Simulation summary

crystal & space group & case & theory & remark & net magnetization [μB per atom] \\
\hline
Pt$_3$Co$_2$IrMo$_2$ & Pmm2, no. 25 & - & r2SCAN & - & 0.59 \\
VNbFe4 & F-43m & on the lattice of VReFe4 & rMS-RPBEl & doubtful & 0.70 \\